DFT results

Q: What does r²SCANh give for KZnAs (P6<sub>3</sub>/mmc, No. 194)?
A: The formation energy per atom is -0.6 eV atom⁻¹.

Task: estimate the r²SCAN result for ZnVF<sub>4</sub> (I4<sub>1</sub>md, No. 109).
Answer: formation energy per atom -2.8 eV atom⁻¹